Calculated properties

GaN (gallium nitride), neutral Oᵢ, in the gallium-rich limit, using a cell of 36 atoms; GGA-PBE (remark: doubtful: it includes the strain energy of another functional's geometry); formation energy 2.70 eV
rhombohedral ScAlSb₂ (space group R3m, rhombohedral), neutral Sc_Al, supercell size: 28 atoms, reference: pure elements; r²SCAN (remark: doubtful: it includes the strain energy of another functional's geometry); formation energy -0.88 eV
KLiTa2O6 (space group Pmm2), neutral O vacancy (site 3 of 4), 30-atom cell, from the pure elements; MACE-MPA-0 (machine-learned potential); formation energy 5.47 eV
YSc3In2N6 (space group Pmm2), neutral Sc vacancy (site 3 of 3), 24-atom cell, from the pure elements; GGA-PBEsol; formation energy 9.00 eV
monoclinic In₅P₃Sb₂ (space group Cm, monoclinic), neutral V_Sb (site 2 of 2), supercell size: 30 atoms, reference: pure elements; RPBE (remark: doubtful: it includes the strain energy of another functional's geometry); formation energy 1.32 eV
C15 NaPt₂ (space group Fd3̄m, cubic), neutral Oᵢ, in the platinum-rich limit, using a cell of 24 atoms; r²SCAN; formation energy 0.49 eV
AsSbSe3 (space group Pnma), neutral Se-on-Sb antisite, 40-atom cell, from the pure elements; rVV10; formation energy 1.47 eV
TiSTe, neutral V_Te in a sheet, supercell of 36 atoms at an in-plane biaxial strain of +3%, chemical potentials of the pure elements; MACE-MPA-0 (machine-learned potential); formation energy 0.94 eV